Simulation summary

crystal & system & method & remark & energy of the transition state less that on the clean surface, both relative to the gas [eV] \\
\hline
surface reaction MoF₆(ads) + Si(ads) → MoF₅(ads) + SiF(ads) on Mo(110) bearing 10.7 preadsorbed Si per nm² & surface cell area 1.12 nm² & r2SCAN+rVV10//rev-vdW-DF2 & the same calculation in rev-vdW-DF2 missed its lab check on clean surfaces' barriers; the surface itself rearranges; only an estimate, as no saddle converged; the clean surface's value is doubtful; further bonds break past the saddle & 0.87 \\
reaction Ru(EtCp)2* → Ru(cyclo[C(CHCH3)CHCHCHCH])(EtCp)* + H* on Ru(0001) precovered with 3.8 NH per nm² & surface cell area 1.59 nm² & RPBE//rev-vdW-DF2 & - & 0.77 \\
reaction Rh(cod)(Cp)* → Rh(cyclo[CCHCHCHCH])(cod)* + H* on Rh(111) precovered with 5.7 NH per nm² & 1.57 nm² cell, cod: 1,5-cyclooctadiene & RPBE//rev-vdW-DF2 & it binds differently on the clean surface & 0.94 \\
NH₃* → NH₂* + H* on acac-precovered Ir(111) (1.9 acac/nm²) & 1.61 nm² cell, acac: acetylacetonate & rev-vdW-DF2 & this method missed its lab check on clean surfaces' barriers; the clean surface's cell may differ in width & -0.07 \\
reaction H2O* + O* → 2 OH* on Si-terminated tetragonal MoSi2(112) precovered with 14.5 O per nm² & surface cell area 1.24 nm² & optB88-vdW//rev-vdW-DF2 & the same calculation in rev-vdW-DF2 missed its lab check on clean surfaces' barriers; the layer has a lower arrangement that the search missed; the surface itself rearranges; the layer rearranges into a lower form than its reference; may include a further rebuilding of the surface & -0.42 \\
reaction AlH3(N(CH3)3)* → AlH2(N(CH3)3)* + H* on Al-terminated θ-CuAl2(001) precovered with 1.1 dmap per nm² & 1.83 nm² cell, dmap: 1-dimethylamino-2-propoxide & RPBE//rev-vdW-DF2 & the surface itself rearranges; the clean surface's cell may differ in width & 0.17 \\